Computed values

Compound, Symmetry, Theory, Magnitude of the longitudinal piezoelectric coefficient d33 along c [pC/N]
La2BiO4Br, P4mm, "r2SCAN, for one domain at 0 K", 7.7
CaCO3, "P6322, hexagonal", "r2SCAN, for one domain at 0 K", 0.0